Simulation summary

Formula	Space group	Theory	Remark	E_form [eV atom⁻¹]
PdNiSn2	Pmn21	SCAN	doubtful: it includes the strain energy of another functional's geometry	-0.33
ordered SnS₀.₅Se₀.₅	Pmm2, orthorhombic	DFT (PBEsol)	-	-0.44